Simulation summary

crystal  symmetry  functional  ω_p [eV]  √⟨v_F²⟩ [×10⁵ m/s]  ρ_0λ product [×10⁻¹⁶ Ω m²]  lowest free-carrier plasma energy [eV]  largest principal value of ω_p [eV]  figure of merit ρλ along the optimal transport axis [×10⁻¹⁶ Ω m²]
orthorhombic TiVMo3  Cmcm  r²SCAN  5.62  4.47  7.62  4.53  6.55  5.93
Y4Mg5Sn6  Cmc21  r²SCAN  1.02  3.30  169  0.78  1.16  135
hexagonal Mn2Ge  P6_3/mmc  r²SCAN  2.67  3.08  22.6  2.17  3.46  13.4
LaY4Sc  C2/m  r²SCAN  1.85  1.92  29.5  1.31  2.51  17.1
Y3Se2  R-3m  r2SCAN+rVV10  2.71  3.97  29.8  2.65  2.83  29.3
rhombohedral AsP  R-3m  r2SCAN+rVV10  2.20  5.92  63.3  1.47  2.49  52.1
monoclinic InAl  P2_1/m  r²SCAN  10.16  14.5  7.25  9.73  10.91  6.25
trigonal BaAgAu2Zn2  P-3m1  r²SCAN  4.67  7.86  19.3  2.37  5.47  14.7
tetragonal Y5In4Al  P4/mmm  r²SCAN  3.41  5.10  26.0  2.79  3.68  22.4
tetragonal Zr4InSi  P4/mcc  r²SCAN  3.08  3.09  17.3  2.89  3.44  14.9
tetragonal CaPdGaGe2  I4mm  r²SCAN  4.63  7.84  18.9  4.34  5.14  15.4
tetragonal HfZrTiNb  P4mm  r²SCAN  4.28  3.41  9.79  3.68  4.55  8.82
triclinic Ti6Nb2Pd  P-1  r²SCAN  1.87  1.35  20.9  1.54  2.17  16.7
tetragonal Sr2Cu3InGa4  P-4m2  r²SCAN  5.21  7.04  13.2  4.13  5.68  10.8
tetragonal MgMn2RuC  P4/mmm  r²SCAN  3.49  4.37  18.7  3.25  3.60  17.6
orthorhombic IrGaB  Cmcm  r²SCAN  4.05  5.26  17.2  3.01  5.35  11.5